{"compound": "GeSb2S2Te2", "space_group": "No. 160", "method": "rVV10", "ΔHf [eV per atom]": -0.03}